First-principles data

Calculations on Ag on W's site in free-standing monolayer 2H-WSe2 with rev-vdW-DF2 yield a q at E$_{F}$ = E$_{VBM}$ + E$_{g}$/2 of 0.00 e.